First-principles data

CoSr₂N₂O₈ (C2/m, #12) was studied in GGA-PBEsol (remark: doubtful), where its volume equals 12.6 Å³/atom.